Computed values

Crystal, Symmetry, System, experimental value, Method, Result
Mg3Hf4Zr2, P-1, at 2 GPa, -, r2SCAN, density of states within about 0.2 eV of the Fermi level 0.494 states/eV per atom
infinite-layer SrCuO2, P4/mmm, -, -, LDA (VWN), density of states within about 0.2 eV of the Fermi level 0.180 states/eV per atom; mean Fermi velocity 6.725 10⁵ m/s
CaCu4P2, R-3m, "ε_biax = +1% in the (0001) plane, all other strains zero", -, HISS, "density of states within about 0.2 eV of the Fermi level 0.060 states/eV per atom; energy relative to the unstrained cell 2.310 meV/atom; mean in-plane stress, positive in tension 2.505 GPa"
Sr2Ru4Si2AsP, Amm2, -3% uniaxial strain parallel to [010], -, AM05, "density of states within about 0.2 eV of the Fermi level 0.481 states/eV per atom; uniaxial stress, positive in tension -7.922 GPa"
SnTe2, P-3m1, -, -, AM05, density of states within about 0.2 eV of the Fermi level 0.575 states/eV per atom
hexagonal close-packed Ni, -, -, "Ni (fcc, Fm-3m): ordered moment = 0.6 μB (for Ni, 0 K, neutron diffraction)", r²SCAN+SOC, "density of states within about 0.2 eV of the Fermi level 1.611 states/eV per atom; largest spin moment on one atom 0.734 μB; largest orbital moment on one atom, in size 0.050 μB"
SrCa, R-3m, -, -, PBEsol, "density of states within about 0.2 eV of the Fermi level 1.317 states/eV per atom; mean Fermi velocity 2.762 10⁵ m/s; Drude plasma energy (mean over directions) 2.349 eV; Drude plasma energy (in the basal plane) 2.358 eV; Drude plasma energy (along c) 2.331 eV; resistivity times mean free path, ρλ (mean over directions) 19.92 10⁻¹⁶ Ω m²"
HfCoGe2, P4/nmm, -, -, WC, density of states within about 0.2 eV of the Fermi level 0.534 states/eV per atom